intermetallic MgLaCu2 [Fm-3m, cubic], +1.2% biaxial strain parallel to (111) by r²SCAN-L (remark: doubtful) → energy difference ΔE with respect to the unstrained lattice -0.679 meV per atom
titanium tungsten ruthenium nitride (TiW2RuN4) [P-3m1, trigonal] by DFT (LDA) (remark: doubtful: it includes the strain energy of another functional's geometry) → formation energy from the elements -1.04 eV per atom
B4As3N [P-43m, cubic] by rev-vdW-DF2 → volume 11.7 Å3/atom
Cd4MgZnSe5Te [Cm], -3% biaxial strain in the (001) plane by r²SCAN0+SOC → computed Eg (direct) 2.391 eV, energy difference ΔE with respect to the unstrained lattice 11.47 meV per atom, average in-plane normal stress (+ tensile, − compressive) -2.227 GPa
AuCuGa2Te3Se [Cm, monoclinic] by HISS → computed band gap 0.66 eV
In3PAsSb [Cm, monoclinic] by DFT-PBEsol → volume 29.2 Å3/atom
lead zinc sulfide (Pb3ZnS4) [P4/mmm, tetragonal], cell parameters taken from Pb3SnS4 by PET-OMat-S (machine-learned potential) → lowest q = 0 optical phonon frequency ν_opt (minus sign if imaginary) -148.6 cm^-1
hafnium vanadium nitride (Hf3VN4) [Pmmm, orthorhombic] by r²SCAN+rVV10 → formation energy from the elements -1.83 eV per atom
intermetallic Ti5Mo [Cmmm, orthorhombic] by PET-MAD-S 1.6 (machine-learned potential) → lowest q = 0 optical phonon frequency ν_opt (minus sign if imaginary) 109.8 cm^-1
Be2Sn2P3As [C2, monoclinic], +1.2% biaxial strain parallel to (001) by DD-r²SCANH → computed band gap 1.48 eV
zinc gallium tin nitride (ZnGa2SnN4) [I-4, tetragonal] by DFT-PBEsol → volume 12.3 Å3/atom
In2BiSbSe4 [P2/m], +0.8% biaxial strain in the (001) plane by HSEsol → computed band gap 0.00 eV
Mg2Pd3In [R-3m] by DFT-HSE06 → D(E) averaged from about 0.2 eV below to about 0.2 eV above EF 0.303 states/eV per atom, Voigt–Reuss–Hill shear modulus 39.95 GPa, Young's modulus (Voigt–Reuss–Hill average) 105.8 GPa, C11 155.5 GPa, C12 57.25 GPa, C13 71.87 GPa
CsYSeTe [R3m, rhombohedral], cell parameters taken from CsAcSeTe by optB88-vdW → computed Eg (direct) 2.117 eV
MgHg3S4 [P-43m] by PET-MAD-S 1.6 (machine-learned potential) → K0 55 GPa
intermetallic PtCu2 [I4/mmm, tetragonal] by DFT-r2SCAN → product of resistivity and electron mean free path in the ab plane 7.416 10⁻¹⁶ Ω m², ρλ figure of merit for c-axis transport 10.32 10⁻¹⁶ Ω m²
Al5C3N [P63mc], -3% biaxial strain in the (10-10) plane by DFT-PBEsol → lowest q = 0 optical phonon frequency ν_opt (minus sign if imaginary) 80.39 cm^-1
GdAuZn2Ga [I-4m2] by DFT-HSE06 → K0 83 GPa
fcc Ru by DFT-r2SCAN → mass density 12.34 g cm⁻³, average distance from each atom to its closest neighbor 2.680 Å, unit-cell edge length a 3.790 Å, minimum nearest-neighbour distance for Ru 2.680 Å [expt.: Ru (hcp, P63/mmc): density = 12.3 g/cm³ (300 K)]
La3Zn2Ga [P4/mmm] by HSEsol → volume 26.0 Å3/atom
intermetallic LaAgPdIn [R3m, rhombohedral] by DFT-r2SCAN → product of resistivity and electron mean free path in the ab plane 10.65 10⁻¹⁶ Ω m², ρλ figure of merit for c-axis transport 21.97 10⁻¹⁶ Ω m²
Cd2HgZnSe4 [Amm2] by r²SCAN+rVV10 → computed Eg (direct) 0.528 eV
intermetallic Nb2VMn3 [P4/mmm, tetragonal], +1% biaxial strain parallel to (110) by DFT-PBEsol (remark: without LO-TO splitting) → maximum zone-center phonon frequency (no LO-TO splitting) 330 cm^-1
intermetallic TiNbZn2 [P4/mmm, tetragonal], +2% strain applied along the [100] axis by rev-vdW-DF2 → computed band gap 0.00 eV